Computed values

HISS gives the (100) surface of MgZn5O6 (C2/m) (6.4 Å film) a calculated Eg of 3.40 eV.

HSE12+SOC gives a (001)-oriented SrCa₂Te₃ surface (Immm, orthorhombic) (slab thickness = 20.4 Å) a calculated Eg of 2.19 eV.

PBEsol gives a (100)-oriented BeZnSn₂As₄ surface (I-42m, tetragonal) (slab thickness = 8.7 Å) a calculated Eg of 0.00 eV.

r²SCAN+rVV10 predicts that Pb₄TeSO₁₀ (Cm, monoclinic) has a calculated Eg of 2.08 eV.